Relaxed structures from a DFT study of CoSi2 (Fm-3m); fluorite-type structure, in shear on (110) along [1-10]

They can include metastable forms, forms that only their symmetry keeps from distorting, and reference structures, such as a clean host or a free molecule. Many lattices were held, and may come from another functional.

The crystal (CoSi2), relaxed in r2SCAN with its shear strain held at 1.4% and its other strains free:
{"group": "Fmmm", "cell": {"a": 5.276, "b": 5.312, "c": 5.351}, "sites": [["Co", "4a", 0, 0, 0], ["Si", "8f", 0.25, 0.25, 0.25]]}

The crystal (CoSi2), relaxed in r2SCAN with its shear strain held at 3.5% and its other strains free:
{"group": "C2/m", "cell": {"a": 5.225, "b": 5.306, "c": 3.76, "beta": 133.98}, "sites": [["Co", "2a", 0, 0, 0], ["Si", "4h", 0, 0.2501, 0.5]]}

The crystal (CoSi2), relaxed in r2SCAN with its shear strain held at 7% and its other strains free:
{"group": "C2/m", "cell": {"a": 5.147, "b": 5.287, "c": 3.769, "beta": 132.93}, "sites": [["Co", "2a", 0, 0, 0], ["Si", "4h", 0, 0.2503, 0.5]]}

The crystal (CoSi2), relaxed in r2SCAN with its shear strain held at 10.5% and its other strains free:
{"group": "C2/m", "cell": {"a": 5.077, "b": 5.26, "c": 3.782, "beta": 131.86}, "sites": [["Co", "2a", 0, 0, 0], ["Si", "4h", 0, 0.2507, 0.5]]}

The crystal (CoSi2), relaxed in r2SCAN with its shear strain held at 14% and its other strains free:
{"group": "C2/m", "cell": {"a": 5.012, "b": 5.228, "c": 3.799, "beta": 130.77}, "sites": [["Co", "2a", 0, 0, 0], ["Si", "4h", 0, 0.2512, 0.5]]}

The crystal (CoSi2), relaxed in r2SCAN with its shear strain held at 17.5% and its other strains free:
{"group": "C2/m", "cell": {"a": 4.955, "b": 5.191, "c": 3.819, "beta": 129.65}, "sites": [["Co", "2a", 0, 0, 0], ["Si", "4h", 0, 0.2519, 0.5]]}

The crystal (CoSi2), relaxed in r2SCAN with its shear strain held at 21% and its other strains free:
{"group": "C2/m", "cell": {"a": 4.898, "b": 5.157, "c": 3.84, "beta": 128.54}, "sites": [["Co", "2a", 0, 0, 0], ["Si", "4h", 0, 0.2524, 0.5]]}

The crystal (CoSi2), relaxed in r2SCAN with its shear strain held at 24.5% and its other strains free:
{"group": "C2/m", "cell": {"a": 4.847, "b": 5.121, "c": 3.864, "beta": 127.39}, "sites": [["Co", "2a", 0, 0, 0], ["Si", "4h", 0, 0.253, 0.5]]}

The crystal (CoSi2), relaxed in r2SCAN with its shear strain held at 28% and its other strains free:
{"group": "C2/m", "cell": {"a": 4.799, "b": 5.087, "c": 3.889, "beta": 126.24}, "sites": [["Co", "2a", 0, 0, 0], ["Si", "4h", 0, 0.2534, 0.5]]}

The crystal (CoSi2), relaxed in r2SCAN with its shear strain held at 31.5% and its other strains free:
{"group": "C2/m", "cell": {"a": 4.75, "b": 5.065, "c": 3.905, "beta": 124.95}, "sites": [["Co", "2a", 0, 0, 0], ["Si", "4h", 0, 0.2539, 0.5]]}

The crystal (CoSi2), relaxed in r2SCAN with its shear strain held at 35% and its other strains free:
{"group": "C2/m", "cell": {"a": 4.705, "b": 5.047, "c": 3.915, "beta": 123.55}, "sites": [["Co", "2a", 0, 0, 0], ["Si", "4h", 0, 0.2549, 0.5]]}

The crystal (CoSi2), relaxed in r2SCAN with its shear strain held at 38.5% and its other strains free:
{"group": "C2/m", "cell": {"a": 4.664, "b": 5.033, "c": 3.925, "beta": 122.1}, "sites": [["Co", "2a", 0, 0, 0], ["Si", "4h", 0, 0.2558, 0.5]]}

The crystal (CoSi2), relaxed in r2SCAN with its shear strain held at 42% and its other strains free:
{"group": "C2/m", "cell": {"a": 4.632, "b": 5.016, "c": 3.928, "beta": 120.48}, "sites": [["Co", "2a", 0, 0, 0], ["Si", "4h", 0, 0.2565, 0.5]]}

The crystal (CoSi2), relaxed in r2SCAN with its shear strain held at 45.5% and its other strains free:
{"group": "C2/m", "cell": {"a": 4.614, "b": 4.994, "c": 3.932, "beta": 118.8}, "sites": [["Co", "2a", 0, 0, 0], ["Si", "4h", 0, 0.2562, 0.5]]}

The crystal (CoSi2), relaxed in r2SCAN with its shear strain held at 49% and its other strains free:
{"group": "C2/m", "cell": {"a": 4.599, "b": 4.982, "c": 3.924, "beta": 116.94}, "sites": [["Co", "2a", 0, 0, 0], ["Si", "4h", 0, 0.2574, 0.5]]}

The crystal (CoSi2), relaxed in r2SCAN with its shear strain held at 52.5% and its other strains free:
{"group": "C2/m", "cell": {"a": 4.603, "b": 4.96, "c": 3.925, "beta": 115.1}, "sites": [["Co", "2a", 0, 0, 0], ["Si", "4h", 0, 0.257, 0.5]]}

The crystal (CoSi2), relaxed in r2SCAN with its shear strain held at 56% and its other strains free:
{"group": "C2/m", "cell": {"a": 4.615, "b": 4.938, "c": 3.916, "beta": 113.12}, "sites": [["Co", "2a", 0, 0, 0], ["Si", "4h", 0, 0.2572, 0.5]]}

The crystal (CoSi2), relaxed in r2SCAN with its shear strain held at 50.54% and its other strains free:
{"group": "C2/m", "cell": {"a": 4.601, "b": 4.97, "c": 3.926, "beta": 116.15}, "sites": [["Co", "2a", 0, 0, 0], ["Si", "4h", 0, 0.2571, 0.5]]}

The crystal (CoSi2), relaxed in PBEsol with its shear strain held at 1.4% and its other strains free:
{"group": "Fmmm", "cell": {"a": 5.278, "b": 5.314, "c": 5.352}, "sites": [["Co", "4a", 0, 0, 0], ["Si", "8f", 0.25, 0.25, 0.25]]}

The crystal (CoSi2), relaxed in PBEsol with its shear strain held at 3.5% and its other strains free:
{"group": "C2/m", "cell": {"a": 5.227, "b": 5.308, "c": 3.761, "beta": 133.98}, "sites": [["Co", "2a", 0, 0, 0], ["Si", "4h", 0, 0.2501, 0.5]]}

The crystal (CoSi2), relaxed in PBEsol with its shear strain held at 7% and its other strains free:
{"group": "C2/m", "cell": {"a": 5.148, "b": 5.289, "c": 3.77, "beta": 132.93}, "sites": [["Co", "2a", 0, 0, 0], ["Si", "4h", 0, 0.2504, 0.5]]}

The crystal (CoSi2), relaxed in PBEsol with its shear strain held at 10.5% and its other strains free:
{"group": "C2/m", "cell": {"a": 5.077, "b": 5.263, "c": 3.782, "beta": 131.85}, "sites": [["Co", "2a", 0, 0, 0], ["Si", "4h", 0, 0.2507, 0.5]]}

The crystal (CoSi2), relaxed in PBEsol with its shear strain held at 14% and its other strains free:
{"group": "C2/m", "cell": {"a": 5.012, "b": 5.232, "c": 3.798, "beta": 130.75}, "sites": [["Co", "2a", 0, 0, 0], ["Si", "4h", 0, 0.2513, 0.5]]}

The crystal (CoSi2), relaxed in PBEsol with its shear strain held at 17.5% and its other strains free:
{"group": "C2/m", "cell": {"a": 4.951, "b": 5.197, "c": 3.815, "beta": 129.63}, "sites": [["Co", "2a", 0, 0, 0], ["Si", "4h", 0, 0.2519, 0.5]]}

The crystal (CoSi2), relaxed in PBEsol with its shear strain held at 21% and its other strains free:
{"group": "C2/m", "cell": {"a": 4.893, "b": 5.165, "c": 3.834, "beta": 128.48}, "sites": [["Co", "2a", 0, 0, 0], ["Si", "4h", 0, 0.2526, 0.5]]}

The crystal (CoSi2), relaxed in PBEsol with its shear strain held at 24.5% and its other strains free:
{"group": "C2/m", "cell": {"a": 4.839, "b": 5.133, "c": 3.853, "beta": 127.3}, "sites": [["Co", "2a", 0, 0, 0], ["Si", "4h", 0, 0.2533, 0.5]]}

The crystal (CoSi2), relaxed in PBEsol with its shear strain held at 28% and its other strains free:
{"group": "C2/m", "cell": {"a": 4.79, "b": 5.1, "c": 3.875, "beta": 126.11}, "sites": [["Co", "2a", 0, 0, 0], ["Si", "4h", 0, 0.2539, 0.5]]}

The crystal (CoSi2), relaxed in PBEsol with its shear strain held at 31.5% and its other strains free:
{"group": "C2/m", "cell": {"a": 4.741, "b": 5.076, "c": 3.89, "beta": 124.8}, "sites": [["Co", "2a", 0, 0, 0], ["Si", "4h", 0, 0.2544, 0.5]]}

The crystal (CoSi2), relaxed in PBEsol with its shear strain held at 35% and its other strains free:
{"group": "C2/m", "cell": {"a": 4.695, "b": 5.059, "c": 3.898, "beta": 123.37}, "sites": [["Co", "2a", 0, 0, 0], ["Si", "4h", 0, 0.2554, 0.5]]}

The crystal (CoSi2), relaxed in PBEsol with its shear strain held at 38.5% and its other strains free:
{"group": "C2/m", "cell": {"a": 4.653, "b": 5.046, "c": 3.902, "beta": 121.84}, "sites": [["Co", "2a", 0, 0, 0], ["Si", "4h", 0, 0.2566, 0.5]]}

The crystal (CoSi2), relaxed in PBEsol with its shear strain held at 42% and its other strains free:
{"group": "C2/m", "cell": {"a": 4.623, "b": 5.028, "c": 3.904, "beta": 120.2}, "sites": [["Co", "2a", 0, 0, 0], ["Si", "4h", 0, 0.2573, 0.5]]}

The crystal (CoSi2), relaxed in PBEsol with its shear strain held at 45.5% and its other strains free:
{"group": "C2/m", "cell": {"a": 4.607, "b": 5.005, "c": 3.906, "beta": 118.46}, "sites": [["Co", "2a", 0, 0, 0], ["Si", "4h", 0, 0.2572, 0.5]]}

The crystal (CoSi2), relaxed in PBEsol with its shear strain held at 52.5% and its other strains free:
{"group": "C2/m", "cell": {"a": 4.6, "b": 4.964, "c": 3.897, "beta": 114.72}, "sites": [["Co", "2a", 0, 0, 0], ["Si", "4h", 0, 0.2578, 0.5]]}

The crystal (CoSi2), relaxed in PBEsol with its shear strain held at 56% and its other strains free:
{"group": "C2/m", "cell": {"a": 4.617, "b": 4.933, "c": 3.895, "beta": 112.82}, "sites": [["Co", "2a", 0, 0, 0], ["Si", "4h", 0, 0.2576, 0.5]]}

The crystal (CoSi2), relaxed in PBEsol with its shear strain held at 49% and its other strains free:
{"group": "C2/m", "cell": {"a": 4.596, "b": 4.987, "c": 3.901, "beta": 116.63}, "sites": [["Co", "2a", 0, 0, 0], ["Si", "4h", 0, 0.2578, 0.5]]}

The crystal (CoSi2), relaxed in RPBE with its shear strain held at 1.4% and its other strains free:
{"group": "Fmmm", "cell": {"a": 5.349, "b": 5.385, "c": 5.424}, "sites": [["Co", "4a", 0, 0, 0], ["Si", "8f", 0.25, 0.25, 0.25]]}

The crystal (CoSi2), relaxed in RPBE with its shear strain held at 3.5% and its other strains free:
{"group": "C2/m", "cell": {"a": 5.297, "b": 5.378, "c": 3.812, "beta": 133.98}, "sites": [["Co", "2a", 0, 0, 0], ["Si", "4h", 0, 0.2501, 0.5]]}

The crystal (CoSi2), relaxed in RPBE with its shear strain held at 7% and its other strains free:
{"group": "C2/m", "cell": {"a": 5.218, "b": 5.358, "c": 3.821, "beta": 132.94}, "sites": [["Co", "2a", 0, 0, 0], ["Si", "4h", 0, 0.2503, 0.5]]}

The crystal (CoSi2), relaxed in RPBE with its shear strain held at 10.5% and its other strains free:
{"group": "C2/m", "cell": {"a": 5.146, "b": 5.33, "c": 3.835, "beta": 131.87}, "sites": [["Co", "2a", 0, 0, 0], ["Si", "4h", 0, 0.2507, 0.5]]}

The crystal (CoSi2), relaxed in RPBE with its shear strain held at 14% and its other strains free:
{"group": "C2/m", "cell": {"a": 5.082, "b": 5.296, "c": 3.853, "beta": 130.79}, "sites": [["Co", "2a", 0, 0, 0], ["Si", "4h", 0, 0.2512, 0.5]]}

The crystal (CoSi2), relaxed in RPBE with its shear strain held at 17.5% and its other strains free:
{"group": "C2/m", "cell": {"a": 5.023, "b": 5.258, "c": 3.873, "beta": 129.68}, "sites": [["Co", "2a", 0, 0, 0], ["Si", "4h", 0, 0.2518, 0.5]]}

The crystal (CoSi2), relaxed in RPBE with its shear strain held at 21% and its other strains free:
{"group": "C2/m", "cell": {"a": 4.965, "b": 5.223, "c": 3.894, "beta": 128.55}, "sites": [["Co", "2a", 0, 0, 0], ["Si", "4h", 0, 0.2524, 0.5]]}

The crystal (CoSi2), relaxed in RPBE with its shear strain held at 24.5% and its other strains free:
{"group": "C2/m", "cell": {"a": 4.913, "b": 5.186, "c": 3.919, "beta": 127.42}, "sites": [["Co", "2a", 0, 0, 0], ["Si", "4h", 0, 0.2531, 0.5]]}

The crystal (CoSi2), relaxed in RPBE with its shear strain held at 28% and its other strains free:
{"group": "C2/m", "cell": {"a": 4.863, "b": 5.153, "c": 3.942, "beta": 126.26}, "sites": [["Co", "2a", 0, 0, 0], ["Si", "4h", 0, 0.2535, 0.5]]}

The crystal (CoSi2), relaxed in RPBE with its shear strain held at 31.5% and its other strains free:
{"group": "C2/m", "cell": {"a": 4.812, "b": 5.13, "c": 3.958, "beta": 124.98}, "sites": [["Co", "2a", 0, 0, 0], ["Si", "4h", 0, 0.254, 0.5]]}

The crystal (CoSi2), relaxed in RPBE with its shear strain held at 35% and its other strains free:
{"group": "C2/m", "cell": {"a": 4.767, "b": 5.111, "c": 3.97, "beta": 123.59}, "sites": [["Co", "2a", 0, 0, 0], ["Si", "4h", 0, 0.255, 0.5]]}

The crystal (CoSi2), relaxed in RPBE with its shear strain held at 38.5% and its other strains free:
{"group": "C2/m", "cell": {"a": 4.726, "b": 5.094, "c": 3.978, "beta": 122.11}, "sites": [["Co", "2a", 0, 0, 0], ["Si", "4h", 0, 0.2559, 0.5]]}

The crystal (CoSi2), relaxed in RPBE with its shear strain held at 42% and its other strains free:
{"group": "C2/m", "cell": {"a": 4.694, "b": 5.078, "c": 3.983, "beta": 120.51}, "sites": [["Co", "2a", 0, 0, 0], ["Si", "4h", 0, 0.2567, 0.5]]}

The crystal (CoSi2), relaxed in RPBE with its shear strain held at 45.5% and its other strains free:
{"group": "C2/m", "cell": {"a": 4.672, "b": 5.06, "c": 3.984, "beta": 118.8}, "sites": [["Co", "2a", 0, 0, 0], ["Si", "4h", 0, 0.2573, 0.5]]}

The crystal (CoSi2), relaxed in RPBE with its shear strain held at 52.5% and its other strains free:
{"group": "C2/m", "cell": {"a": 4.665, "b": 5.014, "c": 3.982, "beta": 115.14}, "sites": [["Co", "2a", 0, 0, 0], ["Si", "4h", 0, 0.2573, 0.5]]}

The crystal (CoSi2), relaxed in RPBE with its shear strain held at 56% and its other strains free:
{"group": "C2/m", "cell": {"a": 4.681, "b": 4.986, "c": 3.981, "beta": 113.25}, "sites": [["Co", "2a", 0, 0, 0], ["Si", "4h", 0, 0.2571, 0.5]]}

The crystal (CoSi2), relaxed in RPBE with its shear strain held at 49% and its other strains free:
{"group": "C2/m", "cell": {"a": 4.663, "b": 5.037, "c": 3.984, "beta": 117.01}, "sites": [["Co", "2a", 0, 0, 0], ["Si", "4h", 0, 0.2573, 0.5]]}
